First-principles data

[HSE06 hybrid DFT] HfZrO4 (space group P21), Pt on Zr's site, an ordered alloy: nearest-neighbour Pt–O distance, charge state -1 = 2.02 angstrom, displacement of Pt from the lattice site in charge state -1 = 0.32 angstrom, nearest-neighbour Pt–O distance, charge state -2 = 1.97 angstrom, displacement of Pt from the lattice site in charge state -2 = 0.89 angstrom, nearest-neighbour Pt–O distance, charge state -4 = 2.01 angstrom, displacement of Pt from the lattice site in charge state -4 = 1.26 angstrom